Compound	Case	Theory	Remark	Result
Si dangling bond (backed by two Si and one O) near the interface of SiO2 on Si(001) (model 3)	0.7 Å into the Si from interface 2, total charge 0, reaction: Si• + H2 → Si-H + H	r2SCAN	one path at one site in one model; the released atom ends up bonded, not free; the same calculation in HSE06 missed its lab check	E_TS − E_IS 0.43 eV; reverse reaction barrier 0.48 eV; reaction energy -0.05 eV
near-interface Si dangling bond with three O back-bonds at SiO2/Si-strained Si0.75Ge0.25(110)	4.3 Å into the amorphous SiO2 from interface 2, total charge 0, reaction: Si• + HF → Si-F + H	LC-ωPBE	one path at one site in one model; not checked against measurements	E_TS − E_IS 0.78 eV; reverse reaction barrier 1.79 eV; reaction energy -1.01 eV
N vacancy near the interface of Si3N4 on the polar faces of Al0.25Ga0.75N	1.2 Å into the amorphous Si3N4 from interface 1, the metal face, (0001), of Al0.25Ga0.75N against Si3N4, total charge +1, reaction: the N vacancy + H2 → 2 H on its cations	HSE06	one path at one site in one model; not checked against measurements	E_TS − E_IS 0.50 eV; reverse reaction barrier 2.31 eV; reaction energy -1.81 eV
an O vacancy near the interface of Si4O5N2 on Si(001)	0.8 Å into the amorphous Si4O5N2 from interface 1, total charge +1, reaction: among the atoms of Si-H-Si, a step that breaks Si-H and forms N-H	r2SCAN	one path at one site in one model; a more direct path may be much lower; not checked against measurements	E_TS − E_IS 2.99 eV; reverse reaction barrier 1.57 eV
ordinary oxygen site in the vicinity of the interface of amorphous SiO2 on amorphous InGaZnO4	1.5 Å into the amorphous SiO2 from interface 2, total charge +1, reaction: among the atoms of O-H, a step that breaks Ga-O, Zn-O, Zn-O and O-H and forms Ga-O and O-H	HISS	one path at one site in one model; a more direct path may be much lower; an end point may not be fully relaxed; more than one step, with one saddle converged; the path dips below its start; not checked against measurements	E_TS − E_IS 1.20 eV
regular Ga–O bond near the interface between amorphous InGa3Zn2O8 and amorphous HfO2 on top of it	2.2 Å into the amorphous InGa3Zn2O8 from interface 1, total charge 0, reaction: Ga-O + H2O → Ga-OH + H-O	r²SCAN+rVV10	one path at one site in one model; may include a change elsewhere in the stack; not checked against measurements	E_TS − E_IS 0.54 eV; reverse reaction barrier 0.53 eV; reaction energy 0.01 eV
a Si dangling bond (backed by two N and one O) near the interface of Si2N2O on Si(001)	3.5 Å into the amorphous Si2N2O from interface 1, total charge 0, reaction: Si• + HF → Si-F + H	r²SCAN+rVV10	one path at one site in one model; the released atom ends up bonded, not free; an end point may not be fully relaxed; not checked against measurements	E_TS − E_IS 0.91 eV; reverse reaction barrier 1.51 eV; reaction energy -0.61 eV
a Ga dangling bond (backed by three N) near the interface of Si3N4 on the polar faces of GaN	0.6 Å into the GaN from interface 1, the Ga face, (0001), of GaN against Si3N4, total charge +1, reaction: Ga-H + H on an anion → bare Ga + H2	r2SCAN	one path at one site in one model; not checked against measurements	E_TS − E_IS 0.27 eV; reverse reaction barrier 0.91 eV; reaction energy -0.64 eV
a regular O atom near the interface of amorphous Al2O3 on amorphous InGaZn4O7	6.4 Å into the amorphous InGaZn4O7 from interface 1, total charge +1, reaction: O-H → H on another O, sought towards the channel's middle	HISS	one path at one site in one model; not checked against measurements	E_TS − E_IS 0.60 eV
near-interface Si dangling bond with two C and one N back-bonds at nitrided SiO₂ on 4H-SiC(112̄0)	0.6 Å into the 4H-SiC from interface 1, total charge 0, reaction: Si• + H2 → Si-H + H	r2SCAN	one path at one site in one model; a doubtful saddle; no saddle lies above both ends; the same calculation in HSE06 missed its lab check	E_TS − E_IS 0.55 eV; reverse reaction barrier 0.00 eV
a Ge dangling bond (backed by two Ge and one Si) near the interface of SiO2 on relaxed Si0.25Ge0.75(001)	0.5 Å into the Si0.25Ge0.75 from interface 2, total charge 0, reaction: Ge• + H2 → Ge-H + H	LC-ωPBE	one path at one site in one model; the released atom ends up bonded, not free; the reactants have a lower arrangement; the same calculation in HSE06 missed its lab check	E_TS − E_IS 0.63 eV; reaction energy -0.90 eV
regular Hf-O bond near the interface of monoclinic HfO2(001) on amorphous SiO2	0.3 Å into the monoclinic HfO2 from interface 1, total charge 0, reaction: Hf-O + HF → Hf-F + H-O	HISS	one path at one site in one model; the bonds that change differ from those named; not checked against measurements	E_TS − E_IS 0.34 eV; reverse reaction barrier 0.48 eV; reaction energy -0.14 eV
a Si dangling bond (backed by three Si) near the interface of Al2O3 on Si(001)	0.9 Å into the Si from interface 1, the upper (001) face of Si against Al2O3, total charge +1, reaction: Si-H + H in a bond of the channel → bare Si + H2	r2SCAN	one path at one site in one model; an end point may not be fully relaxed; more than one step, with one saddle converged; the path dips below its start; the same calculation in HSE06 missed its lab check	E_TS − E_IS 0.34 eV
V_O defect in the interface region of a-HfO2 on a-InGaZnO4	2.0 Å into the amorphous InGaZnO4 from interface 2, total charge +2, reaction: H in the O vacancy + H on a nearby anion → the vacancy + H2	HISS	one path at one site in one model; an end point may not be fully relaxed; may include a change elsewhere in the stack; a higher saddle may be missing; the path dips below its start; not checked against measurements	E_TS − E_IS 1.11 eV
dangling bond on an As atom bonded to one Al, one Ga and one In, near the interface of Al2O3 with As-terminated In0.5Ga0.5As(001)	1.0 Å into the In0.5Ga0.5As from interface 2, the lower As-terminated (001) face of In0.5Ga0.5As against Al2O3, total charge 0, reaction: As-H + HF → As-F + H2	r2SCAN	one path at one site in one model; an end point may not be fully relaxed; more than one step, with one saddle converged; the path dips below its start; not checked against measurements	E_TS − E_IS 0.98 eV
regular Zn–O bond near the interface between amorphous InGa3Zn2O8 and amorphous Al2O3 on top of it	0.5 Å into the amorphous InGa3Zn2O8 from interface 2, total charge 0, reaction: among the atoms of Zn-O + H2O, a step that breaks O-Al, Al-O and O-H and forms In-O, O-Al and O-H	r²SCAN+rVV10	one path at one site in one model; a more direct path may be much lower; not checked against measurements	E_TS − E_IS 0.54 eV; reverse reaction barrier 0.31 eV
a Si dangling bond (backed by three Si) near the interface of HfO2 on Si(001)	0.6 Å into the Si from interface 1, the upper (001) face of Si against HfO2, total charge 0, reaction: Si• + H2 → Si-H + H	r2SCAN	one path at one site in one model; the released atom ends up bonded, not free; the same calculation in HSE06 missed its lab check	E_TS − E_IS 1.03 eV; reverse reaction barrier 0.74 eV; reaction energy 0.30 eV
a Ge dangling bond (backed by three O) near the interface of GeO2 on Ge(001)	3.7 Å into the amorphous GeO2 from interface 2, total charge 0, reaction: Ge• + HCl → Ge-Cl + H	HSE06	one path at one site in one model; the released atom ends up bonded, not free; an end point may not be fully relaxed; more than one step, with one saddle converged; the path dips below its start; not checked against measurements	E_TS − E_IS 1.38 eV
a Si dangling bond (backed by two Ge and one O) near the interface of HfO2/SiO2 on Si0.75Ge0.25(001) strained to Si	0.4 Å into the Si0.75Ge0.25 from interface 4, the lower (001) face of Si0.75Ge0.25 against SiO2, total charge -1, reaction: Si-H + H in a bond of the channel → bare Si + H2	r2SCAN	one path at one site in one model; the bonds that change differ from those named; an end point may not be fully relaxed; the same calculation in HSE06 missed its lab check	E_TS − E_IS 1.43 eV
V_O defect in the interface region of a-Al2O3 on a-InGaZnO4	6.4 Å into the amorphous InGaZnO4 from interface 1, total charge +1, reaction: H in the O vacancy → the vacancy + H on a nearby anion	r2SCAN	one path at one site in one model; may include a change elsewhere in the stack; not checked against measurements	E_TS − E_IS 0.89 eV
V_O defect in the interface region of a-ZrO2 on a-SiO2	0.3 Å into the amorphous ZrO2 from interface 1, total charge 0, reaction: the O vacancy + H2 → 2 H on its cations	r²SCAN+rVV10	one path at one site in one model; the H2 is bound to the site; may include a change elsewhere in the stack; the reactants have a lower arrangement; not checked against measurements	E_TS − E_IS 0.12 eV; reaction energy -1.16 eV
an O vacancy near the interface of amorphous Al2O3 on amorphous In3GaZn2O8	0.4 Å into the amorphous Al2O3 from interface 1, total charge +2, reaction: H in the O vacancy + H on a nearby anion → the vacancy + H2	r2SCAN	one path at one site in one model; may include a change elsewhere in the stack; not checked against measurements	E_TS − E_IS 0.96 eV; reverse reaction barrier 1.32 eV; reaction energy -0.36 eV
Ge3≡Ge• dangling bond near the Al2O3/Ge(001) interface	0.7 Å into the Ge from interface 1, the upper (001) face of Ge against Al2O3, total charge +1, reaction: among the atoms of Ge-H + H in a bond of the channel, a step that breaks Ge-Ge, Ge-H, Ge-O and Ge-H and forms Ge-Ge, Ge-O and O-H	HSE06	one path at one site in one model; a more direct path may be much lower; an end point may not be fully relaxed; the start is hardly a minimum; more than one step, with one saddle converged; not checked against measurements	E_TS − E_IS 0.03 eV
Ga dangling bond back-bonded to three N atoms near the HfO2/GaN(0001) interface	0.7 Å into the GaN from interface 1, the Ga face, (0001), of GaN against HfO2, total charge +1, reaction: Ga-H + H on an anion → bare Ga + H2	HISS	one path at one site in one model; not checked against measurements	E_TS − E_IS 0.94 eV; reverse reaction barrier 0.50 eV; reaction energy 0.44 eV